DFT results

crystal; case; functional; remark; Ga 1s binding energy shift in the initial-state approximation, relative to the Ga mean in the pristine film [eV]; initial-state Ga 1s core-level shift (CLS) from the same atom's binding energy in the pristine structure [eV]
amorphous Ga-Zn oxide (Ga:Zn = 5:1); "Ga atom (bonded to 4 O; to 5 O without the defect; 2.53 Å from the defect) at an O vacancy holding two H (charge +2; as one H on metal and a hydroxyl; the missing O was bonded to 3 Ga; nearest metals Ga at 1.6 Å, Ga at 2.6 Å, Ga at 3.0 Å, Ga at 3.3 Å and Ga at 3.3 Å)"; DFT-r2SCAN; "not checked against measurements; a learned potential made the glass; without the cell's charged background, about 0.2 eV higher per unit of positive charge; with the core hole its sign may differ"; 0.22; 0.22
non-crystalline InGaZnO4 formed by cooling at 3 kelvin per picosecond; "Ga atom (with a share of the trapped electrons; neighbours O at 1.86, 1.87 and 1.91 Å; nearest metal In at 2.64 Å; 2.58 Å from the defect) at an O vacancy holding one H (charge -1; as H on metal; the missing O was bonded to 1 In, 1 Ga and 1 Zn; nearest metals Zn at 1.7 Å, In at 2.0 Å, Ga at 2.6 Å, Ga at 3.4 Å and Ga at 3.6 Å)"; DFT-r2SCAN; "not checked against measurements; a learned potential made the glass; metals trap two of the electrons, and in HSE06 such forms are almost never as stable as charge +1; without the cell's charged background, about 0.2 eV higher per unit of positive charge; with the core hole its sign may differ"; 0.17; 0.07
a-Ga-Zn-O (cation ratio Ga:Zn = 1:1); "Ga atom (bonded to 4 O; 3.97 Å from the defect) at interstitial H (charge -1; as a hydroxyl; nearest metals Zn at 2.3 Å, Zn at 2.5 Å, Zn at 2.6 Å, Zn at 2.6 Å and Ga at 2.8 Å)"; DFT-r2SCAN; "not checked against measurements; a learned potential made the glass; metals trap two of the electrons; without the cell's charged background, about 0.2 eV higher per unit of positive charge; with the core hole its sign may differ"; -0.31; 0.03
amorphous Ga-Zn oxide (Ga:Zn = 2:1); "Ga atom (bonded to 4 O; 2.36 Å from the defect) at interstitial H (charge -1; as a hydroxyl; nearest metals Ga at 2.4 Å, Ga at 2.6 Å, Ga at 2.9 Å, Zn at 3.0 Å and Ga at 3.1 Å)"; DFT-r2SCAN; "not checked against measurements; a learned potential made the glass; metals trap two of the electrons; without the cell's charged background, about 0.2 eV higher per unit of positive charge; with the core hole its sign may differ"; 0.43; 0.12
amorphous In-Ga-Zn oxide (In:Ga:Zn = 1:4:1); "Ga atom (bonded to 5 O; 3.66 Å from the defect) at interstitial H (charge +1; as a hydroxyl; nearest metals Ga at 2.4 Å, Ga at 2.4 Å, Ga at 2.7 Å, In at 3.1 Å and Ga at 3.1 Å)"; DFT-r2SCAN; "not checked against measurements; a learned potential made the glass; without the cell's charged background, about 0.2 eV higher per unit of positive charge; with the core hole its sign may differ"; 0.07; 0.19
Ga2O3 in the amorphous phase; "Ga atom (bonded to 5 O; 3.85 Å from the defect) at interstitial H (charge -1; as a hydroxyl; nearest metals Ga at 2.4 Å, Ga at 2.5 Å, Ga at 2.6 Å, Ga at 2.6 Å and Ga at 2.9 Å)"; DFT-r2SCAN; "not checked against measurements; a learned potential made the glass; metals trap two of the electrons; includes a lasting rearrangement of the glass; without the cell's charged background, about 0.2 eV higher per unit of positive charge; with the core hole its sign may differ"; -0.23; 0.18
a-In-Ga-O (cation ratio In:Ga = 1:1); "Ga atom (bonded to 4 O; 1.75 Å from the defect) at an O vacancy (charge +2; the missing O was bonded to 1 In and 2 Ga; nearest metals Ga at 1.7 Å, Ga at 1.8 Å, In at 2.1 Å, Ga at 2.9 Å and Ga at 3.2 Å)"; DFT-r2SCAN; "not checked against measurements; a learned potential made the glass; includes a lasting rearrangement of the glass; without the cell's charged background, about 0.2 eV higher per unit of positive charge; with the core hole its sign may differ"; 0.06; 0.04
a-Ga-Zn-O (cation ratio Ga:Zn = 1:2); "Ga atom (with a share of the trapped electrons; neighbours O at 1.88, 1.95 and 1.97 Å; nearest metal Zn at 2.40 Å; 5.83 Å from the defect) at interstitial H (charge -1; as a hydroxyl; nearest metals Zn at 2.2 Å, Zn at 2.4 Å, Zn at 2.5 Å, Zn at 2.6 Å and Zn at 2.7 Å)"; DFT-r2SCAN; "not checked against measurements; a learned potential made the glass; metals trap two of the electrons, and in HSE06 such forms are almost never as stable as charge +1; includes a lasting rearrangement of the glass; without the cell's charged background, about 0.2 eV higher per unit of positive charge; with the core hole its sign may differ"; -0.15; -0.64
a-In-Ga-O (cation ratio In:Ga = 2:1); "Ga atom (with a share of the trapped electrons; neighbours O at 1.87, 1.91 and 1.93 Å; nearest metal In at 2.93 Å; 1.49 Å from the defect) at an O vacancy (charge 0; the missing O was bonded to 1 In and 2 Ga; nearest metals Ga at 1.5 Å, In at 2.1 Å, Ga at 2.1 Å, In at 3.0 Å and In at 3.5 Å)"; DFT-r2SCAN; "not checked against measurements; a learned potential made the glass; with the core hole its sign may differ"; 0.10; 0.30
amorphous indium gallium zinc oxide with an atomic ratio of In:Ga:Zn = 2:3:1; "Ga atom (bonded to 4 O; 2.52 Å from the defect) at an O vacancy (charge +2; the missing O was bonded to 1 In and 2 Ga; nearest metals In at 2.0 Å, Ga at 2.3 Å, Ga at 2.5 Å, Ga at 3.5 Å and Ga at 3.7 Å)"; DFT-r2SCAN; "not checked against measurements; a learned potential made the glass; includes a lasting rearrangement of the glass; without the cell's charged background, about 0.2 eV higher per unit of positive charge; with the core hole its sign may differ"; 0.59; 0.15
amorphous In-Ga-Zn oxide (In:Ga:Zn = 1:2:1); "Ga atom (bonded to 4 O; 3.82 Å from the defect) at interstitial H (charge -1; as a hydroxyl; nearest metals In at 2.7 Å, In at 2.9 Å, Ga at 3.1 Å, Ga at 3.2 Å and In at 3.2 Å)"; DFT-r2SCAN; "not checked against measurements; a learned potential made the glass; metals trap two of the electrons, and in HSE06 such forms are almost never as stable as charge +1; includes a lasting rearrangement of the glass; without the cell's charged background, about 0.2 eV higher per unit of positive charge; with the core hole its sign may differ"; -0.13; 0.00
a-In-Ga-O (cation ratio In:Ga = 1:5); "Ga atom (bonded to 5 O; 3.60 Å from the defect) at an O vacancy holding one H (charge -1; as H on metal; the missing O was bonded to 3 Ga; nearest metals Ga at 1.6 Å, Ga at 1.8 Å, Ga at 2.5 Å, Ga at 3.4 Å and Ga at 3.6 Å)"; DFT-r2SCAN; "not checked against measurements; a learned potential made the glass; metals trap two of the electrons, and in HSE06 such forms are almost never as stable as charge +1; without the cell's charged background, about 0.2 eV higher per unit of positive charge; with the core hole its sign may differ"; 0.03; -0.21
amorphous indium gallium zinc oxide with an atomic ratio of In:Ga:Zn = 1:3:2; "Ga atom (bonded to 5 O; to 4 O without the defect; 2.57 Å from the defect) at interstitial H (charge -1; as a hydroxyl; nearest metals Zn at 2.3 Å, Zn at 2.4 Å, Ga at 2.6 Å, In at 2.6 Å and In at 3.0 Å)"; DFT-r2SCAN; "not checked against measurements; a learned potential made the glass; metals trap two of the electrons, and in HSE06 such forms are almost never as stable as charge +1; without the cell's charged background, about 0.2 eV higher per unit of positive charge; with the core hole its sign may differ"; -0.37; -0.56
amorphous indium gallium zinc oxide with an atomic ratio of In:Ga:Zn = 3:2:1; "Ga atom (bonded to 4 O; 3.68 Å from the defect) at an O vacancy (charge 0; the missing O was bonded to 1 In, 1 Ga and 2 Zn; nearest metals In at 1.7 Å, Zn at 1.9 Å, Zn at 2.2 Å, Ga at 2.6 Å and In at 3.6 Å)"; DFT-r2SCAN; "not checked against measurements; a learned potential made the glass; includes a lasting rearrangement of the glass; with the core hole its sign may differ"; 0.33; -0.12
amorphous indium gallium zinc oxide with an atomic ratio of In:Ga:Zn = 1:3:6; "Ga atom (bonded to 4 O; 2.88 Å from the defect) at interstitial H (charge +1; as a hydroxyl; nearest metals Zn at 2.3 Å, Zn at 2.4 Å, Ga at 2.5 Å, Zn at 2.6 Å and Ga at 2.7 Å)"; DFT-r2SCAN; "not checked against measurements; a learned potential made the glass; without the cell's charged background, about 0.2 eV higher per unit of positive charge; with the core hole its sign may differ"; 0.18; 0.10
a-In-Ga-O (cation ratio In:Ga = 1:2); "Ga atom (bonded to 5 O; to 4 O without the defect; 2.15 Å from the defect) at an O vacancy (charge +2; the missing O was bonded to 1 In and 2 Ga; nearest metals Ga at 2.1 Å, Ga at 2.4 Å, Ga at 2.8 Å, In at 3.2 Å and Ga at 3.4 Å)"; DFT-r2SCAN; "not checked against measurements; a learned potential made the glass; includes a lasting rearrangement of the glass; without the cell's charged background, about 0.2 eV higher per unit of positive charge; with the core hole its sign may differ"; 0.18; 0.16
amorphous indium gallium zinc oxide with an atomic ratio of In:Ga:Zn = 3:1:1; "Ga atom (bonded to 5 O; 2.43 Å from the defect) at interstitial H (charge -1; as a hydroxyl; nearest metals Ga at 2.4 Å, In at 2.5 Å, In at 2.6 Å, Ga at 2.9 Å and In at 3.1 Å)"; DFT-r2SCAN; "not checked against measurements; a learned potential made the glass; it may ionize in a larger cell; metals trap two of the electrons, and in HSE06 such forms are almost never as stable as charge +1; includes a lasting rearrangement of the glass; without the cell's charged background, about 0.2 eV higher per unit of positive charge; with the core hole its sign may differ"; 0.48; 0.38